Calculated properties

We ran PBEsol ΔSCF on r2SCAN geometries on the mean line of the regular W atoms inside the electrode in a stack of metal-insulator-metal structure with W(110) electrodes and an amorphous HfO2 dielectric (remark: one small model of the interface; the stack has a lower, rebuilt form) and found that its XPS binding energy of W 4f7/2 with respect to the Fermi level, calibrated to a single experimental line is 31.14 eV.